{"formula": "ordered Cs0.5Rb2.5AuC4N4", "sg": "P1", "xc": "r2SCAN meta-GGA", "average bond length from Rb to its 10 closest atoms [Å]": 3.256}